According to HSE, Zr3Co3Zn2Hg (Amm2) (remark: doubtful: the cell isn't fully relaxed) has a calculated energy band gap of 0.00 eV.
At the HSE06+D3(BJ) level, sulfur-site bromine (3-fold site) in S1 Sb2 Te2 (Cm) (1/6 substitution) shows a ΔE<sub>sub</sub> of -0.25 eV.
According to GGA-PBEsol, vanadium-site iron in C1 Ga1 V2 (P6<sub>3</sub>/mmc) (1/16 substitution) has a ΔE<sub>sub</sub> of 1.40 eV.
At the HSE level, the (100) Co1 Mn1 Sn4 surface (I422) (6.4-Å-thick slab) (remark: doubtful: it includes the strain energy of another functional's geometry) shows a surface energy per unit area of 0.84 J/m².
According to MS1, the (001) Al2 C1 Ta3 surface (P4<sub>1</sub>32) (5.3-Å-thick slab) has a work function of 3.86 eV.
According to r2SCAN+D3(BJ), neutral indium on the aluminum site in ordered LiIn<sub>0.5</sub>Al<sub>0.5</sub>Se<sub>2</sub> (I-42m) (40-atom host supercell, chemical potentials taken from the elemental phases) (remark: doubtful: it includes the strain energy of another functional's geometry) has an E<sub>form</sub> of 0.81 eV.
According to GGA-PBEsol, Hg substituting for Ga in SrPtGa (P-6m2) (1 in 8) has a near-Fermi-level density of states (DOS, window half-width ≈ 0.4 eV) of 0.570 states/eV per atom.
According to EAM (force field), Co1 Cu4 Ni5 (P4/mmm) has a V/N of 11.3 Å³ per atom.
According to GGA-PBEsol, H6Cu3ZnO6Cl2 (P-3m1) has a maximum atom-resolved spin moment of 0.632 μ_B.
At the r²SCAN level, the (010) ordered Mg<sub>0.25</sub>Cd<sub>0.75</sub>Te surface (Cm) (9.2-Å-thick slab) shows a surface energy per unit area of 0.26 J/m².
At the rVV10 level, a sheet of In1 S6 Sb3 (P2<sub>1</sub>/m) (1 monolayer) shows a valence band maximum below the vacuum level of 5.75 eV.
At the r²SCAN level, vanadium-site manganese in CsCl-type VRu (1/16 substitution) (remark: doubtful: the cells may be in different spin or electronic states, so their differences needn't come from the stated change) shows a ΔE<sub>sub</sub> of -1.23 eV.